Simulation summary

amorphous InGaZnO4 with a low mass density of 5.53 g cm⁻³, Ga atom (bonded to 4 O; 2.34 Å from the defect) at interstitial H (charge +1; as a hydroxyl; nearest metals Ga at 2.3 Å, Ga at 2.3 Å, Zn at 2.5 Å, In at 2.9 Å and In at 3.0 Å) by HSE06 on r2SCAN geometries (remark: such values missed their lab check; a learned potential made the glass; includes a lasting rearrangement of the glass) => ⁷¹Ga QCC (C_Q) -22.9 MHz